First-principles data

At the optB88-vdW level, As1 Li2 N1 Pb1 (P4/mmm, #123) (+1% biaxial strain in the (001) plane, other dimensions held) (remark: without LO-TO splitting) shows a highest Γ-point phonon frequency of 503 cm⁻¹.
According to PET-MAD-S 1.6 (machine-learned potential), pyrite-type RuS2 has an arithmetic mean of the Voigt and Reuss shear moduli of 114.2 GPa, a Hill-averaged Young's modulus of 278.6 GPa, a stiffness matrix element C11 of 374.5 GPa, a stiffness matrix element C12 of 61.07 GPa, a stiffness matrix element C44 of 92.21 GPa and a VRH Poisson's ratio of 0.220.
According to DFT (PBEsol), Ga1 Li3 (Fm-3m, #225) (remark: doubtful) has a volume of 16 A^3/atom.
According to PET-OMat-S (machine-learned potential), ordered Ga0.5Al0.5Sb (P2/m, #10) has a lowest Γ-point phonon frequency excluding acoustic modes (imaginary reported as negative) of 34.44 cm⁻¹.
At the DFT-LDA level, Dy1 Li1 Pd4 (F-43m, #216) shows a net spin moment of 0.8 μB/atom.
At the DFT (PBE) level, Ni2Cu9Ga2Sb (Amm2) shows a volume of 13 A^3/atom.
According to DFT (PBE), Ba1 Hf2 O6 Pb1 (P4/mmm, #123) has a theoretical VBM–CBM gap of 3.3 eV.
At the PET-OMat-S (machine-learned potential) level, Cr2S3 (R-3) shows an enthalpy of formation of -0.7 eV atom⁻¹. As measured, Cr2S3 (phase not stated) has a formation enthalpy of -110 kcal/mol, or -0.954 eV/atom (298 K).
According to MACE-MPA-0 (machine-learned potential), Ta3Ru2Rh2Co5 (Pmm2) has a volume of 13 A^3/atom.
At the HSE06@PBE level, Al1 As1 Ga1 Sb1 (P3m1, #156) shows a theoretical min. direct gap of 0.744 eV.
At the DFT (PBE) level, Ba1 O6 Pb1 Sn2 (Pmm2, #25) (+2% biaxial strain in the (100) plane, other dimensions held) (remark: doubtful: the gap is so narrow that the bands may be inverted) shows an average electron effective mass of 0.20 m_e.
At the optB88-vdW level, Ru3 Si3 Ta2 V1 (Amm2, #38) shows a net spin moment of 0.0 μB/atom.
At the DFT (PBE) level, ordered In0.5Al0.5N (P-6m2, #187) (on the lattice of ScAlN2) shows an average electron effective mass of 0.18 m_e.
According to DFT (PBEsol), Ag1 Al3 Cu2 (Fmm2, #42) (-0.8% biaxial strain in the (001) plane) has a volume of 15 A^3/atom.
According to MEAM (force field), Co2 Fe5 Mn1 Ni2 (P4/mmm, #123) (-1% uniaxial strain along [100]) has a strain energy of 0.196 meV/atom and a uniaxial normal stress (compression negative) of -0.542 GPa.
At the DFT (PBEsol) level, Au1 Sb1 Se2 (R3m, #160) (on the lattice of AuSbTe2) shows a mean nearest-neighbour distance of 2.684 Å and a first-shell ⟨d⟩ at the Se site of 3.069 Å.